First-principles data

Calculations on IrPdZnAl (#99) with DFT (r2SCAN) yield a (ρλ)_max (worst transport axis) of 21.4 ×10⁻¹⁶ Ω m².
Calculations on CsCuBr3 (#20) with r²SCAN+rVV10 yield a hole mass along the a-axis of 1.2 m₀, a hole eff. mass (c direction) of 3.9 m₀ and a m*_h,b of 4.3 m₀.
Calculations on CaLa7Mn8O24 (#221) with r²SCAN+U yield a nearest-neighbour Mn–O distance of 1.94 angstrom, a nearest-neighbour La–O distance of 2.71 angstrom and a nearest-neighbour Ca–O distance of 2.79 angstrom.
Calculations on Mg6Rh5 (Immm) with DFT (r2SCAN) yield a CIELAB lightness of 81, an a* (CIELAB colour) of -1, a CIE b* of 7 and a metric chroma C*_ab of 7.
Calculations on Li6Po2Se (#139) with DFT (r2SCAN) yield an effective hole mass parallel to the ab plane of 0.53 m₀ and a hole eff. mass (c direction) of 1.1 m₀.
With hybrid DFT (HSE06), we obtain for BaAuAs (#194) a calculated band gap with SOC of 0.00 eV.
With r²SCAN+rVV10, we obtain for Th4AsSe2S (P2/m) a V/N of 25.6 Å³ per atom.
Calculations on CaPd2Al9 (#141) with DFT (r2SCAN) yield a nearest-neighbour Pd–Al distance of 2.61 angstrom and a nearest-neighbour Ca–Al distance of 3.33 angstrom.
With DFT (r2SCAN), we obtain for AgSeF5 (#9) an energy separation between the two highest valence bands of 0.00 eV.
With DFT (r2SCAN), we obtain for Ca2Au4Zn3Ga (#115) a V/N of 20.2 Å³ per atom.
Calculations on Ni2SnGe (#57) with DFT (r2SCAN) yield an interband ε_2 at 3 eV of 13 and an interband ε_2 at 5 eV of 9.8.
With DFT (r2SCAN), we obtain for Rb3Ho(PO4)2 (#164) an electron DOS effective mass of 0.46 m₀, a N_c at 300 K of 7.9e+18 cm⁻³, a spacing of the two lowest CBs of 0.56 eV, an effective hole mass of 5.7 m₀, a density of states effective mass of holes of 12 m₀ and an effective density of states in the valence band at 300 K of 1.1e+21 cm⁻³.
Calculations on Mg2Sb (#139) with DFT (r2SCAN) yield a Drude plasma energy ħΩ_p of 3.13 eV, an rms band velocity at the Fermi level of 6.62 ×10⁵ m/s, a resistivity–mean free path product (ρλ) of 34.8 ×10⁻¹⁶ Ω m², a smallest principal plasma frequency of 2.50 eV, a ħω_p (max) of 3.40 eV and a ρλ product along the best axis of 30.9 ×10⁻¹⁶ Ω m².
Calculations on ScTaN2 (#160) with DFT (r2SCAN) yield a Sc 3d PDOS at E_F (states/eV/Sc atom) of 0.011, a Ta 5d PDOS at E_F (states/eV/Ta atom) of 0.004 and a N 2p PDOS at E_F (states/eV/N atom) of 0.001.
With r²SCAN+U, we obtain for CrSiF6 (#2) a Bader partial charge averaged over Cr sites of 1.67 e, a Bader partial charge averaged over Si sites of 3.42 e and a Bader partial charge averaged over F sites of -0.85 e.
Calculations on Zr5Ti2In5 (#12) with DFT (r2SCAN) yield a net magnetic moment μ of 0.00 Bohr magnetons per atom.